Simulation summary

compound & symmetry & method & remark & magnetization M [μB per atom] \\
\hline
MnO$_{11}$P$_{4}$ & P$\bar{1}$, no. 2 & r2SCAN+U & the magnetic order is undecided & 0.0 \\
chromium tritelluride & P2$_{1}$/c, no. 14 & r²SCAN & the magnetic order is undecided & 0.8 \\
InS$_{3}$Sc & Cmc2$_{1}$, no. 36 & HSE06+D3 & - & 0.0 \\
RhSn$_{2}$ & I4/mcm, no. 140 & r²SCAN & - & 0.0 \\
Al$_{2}$MgS$_{2}$Se$_{2}$ & R$\bar{3}$m, no. 166 & r²SCAN & - & 0.0 \\
Ga$_{2}$Nb$_{3}$ & P4/mbm, no. 127 & r²SCAN & - & 0.0 \\
Rb2WO4 & C2/m & r²SCAN & - & 0.0 \\
Cs$_{2}$H$_{2}$O$_{4}$Si & C2/c, no. 15 & r²SCAN & - & 0.0 \\